According to r²SCAN, KBa2WO5(OH) (P1) has a volume of 15.5 Å3/atom.
According to r²SCAN, HoCuAgIn (P4/nmm) has a volume of 19.1 Å3/atom.
At the HSE06+D3 level, Tl2IBr (Fm-3m) shows a calculated E_gap of 2.13 eV.
According to r²SCAN, Na2TlAs5S9 (P1) has an electronic dielectric permittivity εel (r2SCAN meta-GGA) of 6.42.
At the r2SCAN+rVV10 level, YScS3 (R3c) shows a volume of 22.9 Å3/atom.
According to r2SCAN+rVV10, Sc2Cr4InGa (R-3m) has an electron DOS mass of 3.04 m₀, a lightest principal electron mass of 0.77 m₀, a m*e along the heaviest axis of 0.77 m₀, an interband spacing to the next-higher band at the electron band edge of 0.38 eV, a hole density-of-states effective mass of 1.36 m₀ and a hole effective mass in the lightest direction of 0.77 m₀.
At the r2SCAN+rVV10 level, RbMo3O9 (P6/mmm) shows a formation energy of -2.18 eV per atom.
According to r2SCAN+rVV10, Na2ZrO3 (C2/c) has a calculated E_gap of 5.07 eV.